Simulation summary

The initial uptake of tetrakis(tert-butoxo)hafnium with no inhibitor on clean Pt(111) surface versus an a-HfO2 surface with 6.7 OH groups per nm² (precursor at 10 Pa) was studied in transition-state theory on rev-vdW-DF2//r²SCAN+rVV10 (no better than guessing on published processes) (remark: this method missed its lab check on sticking probabilities; first steps on ideal surfaces, not a film's selectivity; one patch of a glass that a learned potential made; this approach missed its lab check on selectivity; uptake on Pt(111) may be too high), where its log10 of the uptake rate on Pt(111) over that on HfO2 (150 °C) equals 0.0, its log10 of the uptake rate on Pt(111) over that on HfO2 (250 °C) equals 0.0 and its log10 of the uptake rate on Pt(111) over that on HfO2 (350 °C) equals 0.3.